r2SCAN+rVV10 run on Tl3Sm2ErSe6 [C2/m] finished: electron mass (along a) = 0.51 m_e, electron mass (along b) = 0.59 m_e, electron mass (normal to the ab plane) = 5.2 m_e